When Y2S3 (P-3m1) is calculated with HSE12 (remark: without LO-TO splitting), the highest zone-center phonon frequency is 312 cm⁻¹.